Simulation summary

Q: What does r2SCAN+rVV10 give for a T-phase (P4mm) PbTiO3 (001) layer between two grounded Pt (001) contacts (17 cation planes thick, ending in TiO2, fcc Pt strained to fit the film, abrupt single-domain model, with Hf in place of all the outermost cations at its top interface, polarized away from the top interface, at the interface that the polarization points away from) (remark: not checked against measurements)?
A: The film–electrode spacing, measured from the outermost cations to the first electrode plane is 2.62 angstrom, the vertical buckling in the electrode's terminating layer at the interface is 0.00 angstrom, the Bader charge summed over the near half of the electrode, per interface area is 1.97 e/nm², the average net Bader charge of the outermost O in the film is -1.17 e and the signed distance from the film's outermost cation plane to its outermost oxygen atom (outward positive) is 0.53 angstrom.